First-principles data

Formula & Space group & Case & Functional & Remark & Result \\
\hline
AlFe3Hf2 & R-3m & - & r2SCAN+DMFT at 600 K with a fixed double counting, paramagnetic, from the conductivity under 0.5 eV & - & effective plasma frequency ωp from the DMFT optical spectral weight below 0.5 eV 4.21 eV \\
Li2Sr2Ge3 & Cmcm & - & r2SCAN, from the optical spectrum & - & intraband plasma energy ħω_p 2.60 eV \\
As2TeSe2 & C2/m & - & phonons at Γ and the response to a field (r2SCAN+rVV10) & - & zero-frequency dielectric constant ε(0) given to AMSET 74.0; polar phonon effective energy ħω_eff 18 meV \\
ilmenite NaSbO3 & R-3 & - & DD-r2SCANH with spin-orbit coupling & - & bandgap difference (lowest direct − fundamental, DD-r2SCANH) 0.15 eV \\
rock-salt HfN & - & - & G0W0 from r2SCAN & - & G0W0 quasiparticle lifetime of electrons 2 eV above the Fermi level 8.5 fs; G0W0 electron inelastic mean free path at 2 eV 9.1 nm; G0W0 electron inelastic mean free path at 5 eV 1.4 nm; G0W0 quasiparticle lifetime of holes 2 eV below the Fermi level 6.7 fs; G0W0 hole inelastic mean free path at 2 eV 6.9 nm \\
UBa2N3 & Cmme & (112)-oriented surface & r²SCAN & - & specific surface energy 0.5 J m⁻² \\
Cr2O5P & Pnma & - & r2SCAN+U & - & G-modulus 78 GPa; E 201 GPa \\
Rh3Ca2Si5 & C2/c & - & r²SCAN & - & formation energy per atom -0.8 eV per atom \\
GaAl4Sb5 & I-4 & temperature: 300 & r²SCAN & - & lattice thermal conductivity along the most conductive direction at 300 K (BTE, r2SCAN) 40.33 W/m·K; κL (avg., isotopically pure, 300 K, r2SCAN-BTE) 40.83 W/m·K; r2SCAN BTE 4ph share of heat-carrying phonon scattering at T = 300 K 13.6 %; phonon mean free path at 50% cumulative lattice thermal conductivity at 300 K (BTE, r2SCAN) 780.7 nm; κ_lat along the a axis at 300 K from the phonon Boltzmann equation in r2SCAN 40.33 W/m·K; BTE-calculated b-direction phonon thermal conductivity κph at 300 K in r2SCAN 40.33 W/m·K \\
InMgON & Pca21 & - & r²SCAN & - & κ_lat along the a axis at 300 K from the phonon Boltzmann equation in r2SCAN 24.44 W/m·K; BTE-calculated b-direction phonon thermal conductivity κph at 300 K in r2SCAN 21.45 W/m·K; lattice thermal conductivity κL in the c direction at 300 K from the phonon BTE with the r2SCAN functional 34.21 W/m·K; phonon mean free path at 50% cumulative lattice thermal conductivity at 300 K (BTE, r2SCAN) 186.8 nm; κL (avg., isotopically pure, 300 K, r2SCAN-BTE) 27.47 W/m·K; r2SCAN BTE 4ph share of heat-carrying phonon scattering at T = 300 K 3.8 % \\
CdMgGe2P4 & I-4 & - & DD-r2SCANH with spin-orbit coupling & - & bandgap difference (lowest direct − fundamental, DD-r2SCANH) 0.03 eV \\
YSiH & Cmcm & (130)-oriented surface & r²SCAN & - & workfunction 3.8 eV \\
Cd2MgO3 & Cmc21 & - & strained cells' levels (r2SCAN, without spin-orbit coupling) & - & deformation potential E_def of the valence band 0.9 eV \\
Al2Sr2SiO7 & P21 & - & r²SCAN & - & κ_lat along the a axis at 300 K from the phonon Boltzmann equation in r2SCAN 3.44 W/m·K; BTE-calculated b-direction phonon thermal conductivity κph at 300 K in r2SCAN 4.45 W/m·K; lattice thermal conductivity κL in the c direction at 300 K from the phonon BTE with the r2SCAN functional 4.17 W/m·K; phonon mean free path at 50% cumulative lattice thermal conductivity at 300 K (BTE, r2SCAN) 52.9 nm; κL (avg., isotopically pure, 300 K, r2SCAN-BTE) 4.03 W/m·K; r2SCAN BTE 4ph share of heat-carrying phonon scattering at T = 300 K 7.8 % \\
HfSc3N4 & Cmmm & - & G0W0 from r2SCAN & a lower bound & G0W0 quasiparticle lifetime of holes 2 eV below the Fermi level 32.9 fs; G0W0 hole inelastic mean free path at 2 eV 14.7 nm \\
Ni7PdSn8 & P-1 & - & r²SCAN & - & magnetization M 0.0 μB per atom \\